Crystal & Space group & Case & Functional & Remark & Result \\
\hline
monoclinic HfO2 & P21/c & C on O's site, charge -1, spin 1/2, on the O site with 4 Hf at a mean 2.20 Å, about C1 symmetry, nucleus: O with 4 Hf at 2.13 to 2.27 Å, 2.66 Å from the atom with the most spin & HSE06 & this charge is never the stable one & isotropic ¹⁷O hyperfine coupling a -8.05 MHz; axial ¹⁷O hyperfine coupling b (A∥ = a + 2b) -4.31 MHz; quadrupole coupling eQVzz/h of ¹⁷O -0.73 MHz; field-gradient asymmetry η 0.53; net spin on the atom (in its Voronoi cell) 0.025 electrons; net s spin on the atom (in its PAW sphere) 0.001 electrons \\
a Ga vacancy with added 2 H near the interface of amorphous SiO2 on amorphous InGaZnO4 (model 2) & - & 2.4 Å into the amorphous InGaZnO4 from interface 1 & HISS & one site in one model; shallow levels aren't counted; the defect moves or rebonds away from this site; includes a wider rearrangement of the stack & stable charge with the Fermi level at the VBM of amorphous InGaZnO4 3 e; stable charge with the Fermi level at the CBM of amorphous InGaZnO4 -1 e \\